DFT results

HISS run on Nb5Fe (space group P4/mmm, no. 123), (001) biaxial strain, ε = -0.8% finished: magnetization M = 0.0 μ_B/atom
r²SCAN+D3(BJ) run on MgCdSnS3 (space group P3m1, no. 156), (11-20) biaxial strain, ε = +0.5% finished: calculated band gap = 0.9 eV
HISS run on Cu3AlS4 (space group I-42m), +2.25% uniaxial strain along [001] finished: DOS near EF (about ±0.2 eV) = 0.532 states/eV per atom
DFT (LDA) run on PbClBr (space group P4/nmm, no. 129) finished: atomic volume = 29 Å³/atom
rev-vdW-DF2 run on V2GaC (space group R3m, no. 160) finished: calculated band gap = 0.0 eV
DFT-PBEsol run on ScAg3As2O8 (space group C2/m) (remark: doubtful) finished: ⟨ε∞⟩ = 4.782, direction-averaged n(0) = 2.187
DFT (r2SCAN) run on AgCu2Al (space group I-4m2, no. 119) finished: atomic volume = 14 Å³/atom
HISS+SOC run on Co2TiSi2 (space group I4/mmm, no. 139), constrained to the Co2HfSi2 lattice finished: calculated band gap = 0.0 eV